Computed values

At the PBEsol on HSE06 geometries level, the F(i)–C(i) center in 4H-silicon carbide (4H polytype, charge -2, spin 1/2, about Cs symmetry, nucleus: C with 1 C at 1.45 Å and 3 Si at 1.80 to 1.93 Å, part of the defect and with the most spin, mean of 2 alike) shows a ¹³C Fermi contact term a of 18.7 MHz, a dipolar part of the ¹³C hyperfine interaction, (A∥ − A_iso)/2 of 24.8 MHz and an atomic spin population (Voronoi partitioning) of 0.252 electrons.
At the DFT (r2SCAN) level, C on O's site next to In on Hf's site in monoclinic HfO2 (P21/c) (charge 0, at a 3-fold site of O, C1 symmetry, atom: the defect's C, with 1 O, 1 In and 2 Hf as neighbours) shows an Einstein frequency along the stiffest axis (all other atoms fixed) of 749 1/cm, an Einstein-oscillator wavenumber ν̃_E for one atom vibrating along its second-stiffest axis in an otherwise rigid lattice of 571 1/cm and a lowest principal Einstein frequency of the atom with the rest of the lattice held fixed of 411 1/cm.
At the RPBE//PBE0-D3(BJ) level, the gas-phase reaction Al(CH3CH(CH2)CH3)2(MeCp) → Al(CH3CH(CH2)CH3)2 + MeCp (remark: not checked against measurements) shows an enthalpy change for the reaction at 298 K of 255.2 kJ mol⁻¹.
At the r²SCAN+rVV10//rev-vdW-DF2 level, (CH3)3CN adlayer on the Si-terminated WSi2(112) surface (tetragonal phase) (1.66 nm² cell) (remark: not checked against measurements; the surface itself rearranges; a forced packing, past saturation) shows a Ē_f per adsorbate (θ = 4.8 nm⁻², zero of energy: CH4(g), NH3(g), H2(g)) of 3.48 eV.
At the HSE06 (partly with r²SCAN force constants) + T-matrix and Boltzmann transport level, the Cr(Si) defect in silicon (neutral, 2 unpaired electrons, 1e20 defects/cm³) (remark: the same calculation in r2SCAN missed its lab check; leaves out scattering by the defect's spin or reorientation; from a small supercell, whose images affect the defect strongly) shows a k_L (T = 200 K) of 122 W/m-K, a k_L (T = 400 K) of 65.3 W/m-K and a k_L (T = 600 K) of 46.0 W/m-K.
At the hybrid DFT (HSE06) level, the F(i)–Sn(Ga) center in IGZO (P2/m) (with its cations ordered, in its lowest form at each charge) (remark: the supercell may bias an open shell's anisotropy; not checked against measurements) shows a minimum principal component of the elastic dipole tensor, charge state +1, Fermi level at the valence band maximum (positive for expansion) of 18.9 eV, a second-largest principal value of the elastic dipole tensor P_ij at q = +1 with the Fermi level at the valence band edge (positive sign for expansion) of 20.2 eV and an elastic dipole tensor, max. principal value (q = +1, E_F at VBM, > 0 for expansion) of 23.4 eV.
According to harmonic transition-state theory on r²SCAN+rVV10//rev-vdW-DF2, the formation of Ta(CH3)(NH2)Cl2* and CH4* from Ta(CH3)2(NH2)Cl2* and H* on the nitrogen-terminated (10-11) facet of ε-TaN (remark: the same calculation in rev-vdW-DF2 missed its lab check on barriers) has a log10(k_f/s⁻¹) at 200 °C, per site at unit coverages of -2.5, a log10(k_f/s⁻¹) at 300 °C, per site at unit coverages of 0.3, a log10(k_f/s⁻¹) at 400 °C, per site at unit coverages of 2.2 and a log10 of the reverse rate constant in s⁻¹ at 300 °C, per site at unit coverages of -2.3.
At the DFT (r2SCAN) level, Co at the coincidence-site interface formed by joining Cu(111) to Ru(0001) (one solute atom per 0.72 nm², matched at 13:12 surface cells, rotated by 16.1°, Ru strained by -2.7% and -2.7%) (remark: not checked against measurements; an idealized interface, with no sites tried inside the Ru; the conductor would break within itself first) shows a ΔE_seg (free surface) for a solute moving from a bulk Cu substitutional site onto the Cu fracture surface, negative if bound of 0.01 eV.
According to HSE06-D3(BJ)//r²SCAN+rVV10, the reaction O-H* + HfCl4 → O-HfCl3* + HCl on amorphous Al2O3 with 7.2 OH/nm² (1.11 nm² cell) (remark: r2SCAN+rVV10 missed its lab check on barriers; includes a surface proton's move; one patch of a glass that a learned potential made; other bonds change too; the saddle may be that of another motion; the slab has a lower form) has a transition-state energy relative to the adsorbed state of 0.89 eV.
At the HSE06 on r²SCAN geometries level, an O atom (bonded to 1 In, 2 Ga and 1 Zn at 1.86 to 2.24 Å) in amorphous 2:1:2 indium-gallium-zinc oxide (defect-free, quenched sample 2) (remark: such values missed their lab check; a learned potential made the glass) shows an electric quadrupole coupling constant C_Q of the O-17 nucleus of -3.53 MHz.
At the transition-state theory on r²SCAN+rVV10 level, the reaction Ru(EtCp)2 → Ru(EtCp)* + EtCp* (Ru(EtCp)2 = bis(ethylcyclopentadienyl)ruthenium) at a full inhibitor layer of butanethiol (bound by BuSH → C4H9S* + ½ H2; 6.1 per nm²), less one molecule per cell, on pristine Co(0001) (1.47 nm² cell, gas at 10 Pa) (remark: not checked against measurements; a structure isn't fully relaxed; a surface atom is drawn up, over an unknown barrier; an inhibitor lifts off the surface, over an unknown barrier; from a constrained structure, not a true saddle; includes a rearrangement of the surface; the inhibitors move aside, over an unknown barrier; with estimated vibrations) shows a log10 of the prefactor of the reaction from the adsorbed state in s⁻¹ at 250 °C of 13.1 and a decadic logarithm of the rate coefficient in s⁻¹ for reaction out of the adsorbed state at 250 °C of -33.4.
According to DD-PBE0 on HSE06 geometries, the H(i)–Zr(Si) center in alpha-quartz silica (charge 0, spin 1/2, about C1 symmetry, nucleus: Si with 4 O at 1.61 to 1.67 Å, 3.14 Å from the atom with the most spin) (remark: this charge is never the stable one) has an atomic spin population (Voronoi partitioning) of 0.071 electrons.
At the HSE06 on r²SCAN geometries level, an O atom (bonded to 3 In; 3.89 Å from the defect) at interstitial H (charge -1; as H on metal; nearest metals In at 1.9 Å, In at 1.9 Å, Zn at 2.8 Å, Zn at 2.9 Å and In at 3.1 Å) in non-crystalline In-Zn oxide of metal composition In:Zn = 5:1 (remark: such values missed their lab check; a learned potential made the glass; usually not the lowest form at this charge; includes a lasting rearrangement of the glass) shows an electric quadrupole coupling constant C_Q of the O-17 nucleus of 4.98 MHz.
According to scalar-relativistic LDA, an isolated pair of neutral Nb and Tl atoms (lowest electronic state found, head-on collision, by centre-of-mass energy) (remark: not checked against measurements) has a turning-point distance for a collision energy of 300 eV of 0.983 Å, a turning-point distance for a collision energy of 1000 eV of 0.738 Å and a turning-point distance for a collision energy of 3000 eV of 0.538 Å.
At the PBEsol (partly with r²SCAN force constants) + 3- and 4-phonon and isotope scattering level, zinc selenide (remark: not checked against measurements) shows an average scattering rate τ⁻¹ of 0.5 THz phonons at room temperature of 4.1 ns⁻¹, an average scattering rate τ⁻¹ of 1 THz phonons at room temperature of 7.9 ns⁻¹, an average scattering rate τ⁻¹ of 1.5 THz phonons at room temperature of 43 ns⁻¹, an average scattering rate τ⁻¹ of 2 THz phonons at room temperature of 100 ns⁻¹ and an average scattering rate τ⁻¹ of 3 THz phonons at room temperature of 110 ns⁻¹.
At the PBEsol on rescaled r²SCAN geometries (VASP) level, substitutional Zn on the Ag site at the (111) intrinsic stacking fault in silver (Fm-3m) (remark: not checked against measurements) shows an E_seg at the site nearest the fault plane, negative for binding of -0.017 eV.